First-principles data

beta-Ga$_{2}$O$_{3}$ (C2/m, no. 12), (F$_{\mathrm{O}}$–V$_{\mathrm{Ga}}$) defect complex, on the Ga site with 4 O neighbours at a mean 1.84 Å and the O site with 3 Ga neighbours at a mean 1.91 Å, net spin 1 μB at charge -1 and 0 μB at charge -2, in a metastable form at charge -2 by HISS + one-dimensional multiphonon theory with HSE06 coupling (remark: such values missed their lab check badly, and real capture can be far faster) => direct multiphonon capture cross-section at 300 K (electron capture at charge -1) 1.3e-19 cm²
α-Al$_{2}$O$_{3}$, Mo$_{\mathrm{i}}$ center, net spin 1 μB at charge -1 and 0 μB at charge -2 by r2SCAN + one-dimensional multiphonon theory with HSE06 coupling (remark: one charge is never the lowest (negative U); such values missed their lab check badly, and real capture can be far faster) => direct multiphonon capture cross-section at 300 K (electron capture at charge -1) 1.6e-17 cm²
hexagonal La2O3 (P-3m1), Si on La's site, net spin 1 μB at charge 0 and 0 μB at charge -1, in a metastable form at charge -1 by DD-r2SCAN + one-dimensional multiphonon theory with HSE06 coupling (remark: one charge is never the lowest (negative U); depends on the cell's size; such values missed their lab check badly, and real capture can be far faster) => direct multiphonon capture cross-section at 300 K (electron capture at charge 0) 1.7e-14 cm²
GaN, (Mn$_{\mathrm{Ga}}$–Sn$_{\mathrm{Ga}}$) defect complex, net spin 3 μB at charge +2 and 4 μB at charge +1 by r2SCAN + one-dimensional multiphonon theory with HSE06 coupling (remark: the pair isn't bound at some charges; from an extrapolated curve; other routes probably dominate; such values missed their lab check badly, and real capture can be far faster) => direct multiphonon capture cross-section at 300 K (electron capture at charge +2) 2.1e-22 cm²
baddeleyite (ZrO$_{2}$), C$_{\mathrm{i}}$ center, net spin 0 μB at charge +4 and 1 μB at charge +3, in a metastable form at charge +3 by r2SCAN + one-dimensional multiphonon theory with HSE06 coupling (remark: one charge is never the lowest (negative U); from an extrapolated curve; other routes probably dominate; near or past the s-wave limit, so it only shows fast capture; such values missed their lab check badly, and real capture can be far faster) => direct multiphonon capture cross-section at 300 K (electron capture at charge +4) 1e-13 cm²
GaAs, N$_{\mathrm{i}}$ center, net spin 1 μB at charge 0 and 0 μB at charge -1 by HISS + one-dimensional multiphonon theory with HSE06 coupling (remark: from an extrapolated curve; such values missed their lab check badly, and real capture can be far faster) => direct multiphonon capture cross-section at 300 K (electron capture at charge 0) 3.7e-16 cm²
α-quartz SiO2 (P3221), F on O's site next to S on O's site, net spin 1 μB at charge 0 and 0 μB at charge -1, in a metastable form at charge 0 by HSE06 + one-dimensional multiphonon theory (remark: it has rearranged away from the named sites; one charge is never the lowest (negative U); one vibration describes it poorly; such values missed their lab check badly, and real capture can be far faster) => direct multiphonon capture cross-section at 300 K (electron capture at charge 0) 3.1e-14 cm², direct multiphonon capture cross-section at 150 K (electron capture at charge 0) 4.4e-14 cm², direct multiphonon capture cross-section at 450 K (electron capture at charge 0) 2.5e-14 cm², direct multiphonon capture coefficient at 300 K (electron capture at charge 0) 5.1e-07 cm³/s, activation energy of the capture cross-section near 300 K (electron capture at charge 0) -0.01 eV
4H-SiC (P63mc), Si on C's site next to a vacancy of C, on the hexagonal site of C and the quasi-cubic site of C, net spin 1 μB at charge +1 and 0 μB at charge 0, in a metastable form at charge +1 by DD-r2SCAN + one-dimensional multiphonon theory with HSE06 coupling (remark: from an extrapolated curve; such values missed their lab check badly, and real capture can be far faster) => direct multiphonon capture cross-section at 300 K (hole capture at charge 0) 6e-18 cm²
c-BN, N$_{\mathrm{B}}$ center, net spin 1 μB at charge -1 and 0 μB at charge -2, in a metastable form at charge -2 by DD-r2SCAN + one-dimensional multiphonon theory with HSE06 coupling (remark: depends on where the coupling is taken; such values missed their lab check badly, and real capture can be far faster) => direct multiphonon capture cross-section at 300 K (electron capture at charge -1) 7e-19 cm²
InP, In$_{\mathrm{P}}$ center, net spin 2 μB at charge 0 and 1 μB at charge -1 by HISS + one-dimensional multiphonon theory with HSE06 coupling (remark: from an extrapolated curve; other routes probably dominate; such values missed their lab check badly, and real capture can be far faster) => direct multiphonon capture cross-section at 300 K (electron capture at charge 0) 7.1e-20 cm², direct multiphonon capture cross-section at 300 K (hole capture at charge -1) 3.2e-24 cm²
HfZrO4 (Pc), La on Zr's site next to a vacancy of O, on the O site with 1 Hf + 2 Zr neighbours at a mean 2.11 Å, net spin 0 μB at charge +1 and 1 μB at charge 0 by r2SCAN + one-dimensional multiphonon theory with HSE06 coupling (remark: from an extrapolated curve; near or past the s-wave limit, so it only shows fast capture; such values missed their lab check badly, and real capture can be far faster) => direct multiphonon capture cross-section at 300 K (electron capture at charge +1) 5.1e-14 cm²
MgO, Ni$_{\mathrm{Mg}}$ center, net spin 1 μB at charge +1 and 2 μB at charge 0 by HSE06 + one-dimensional multiphonon theory (remark: the carrier changes its orbital on the way; from an extrapolated curve; other routes probably dominate; such values missed their lab check badly, and real capture can be far faster) => direct multiphonon capture cross-section at 300 K (hole capture at charge 0) 4.5e-19 cm², direct multiphonon capture cross-section at 150 K (hole capture at charge 0) 6.4e-19 cm², direct multiphonon capture cross-section at 450 K (hole capture at charge 0) 3.5e-19 cm², direct multiphonon capture coefficient at 300 K (hole capture at charge 0) 3.5e-12 cm³/s, activation energy of the capture cross-section near 300 K (hole capture at charge 0) -0.01 eV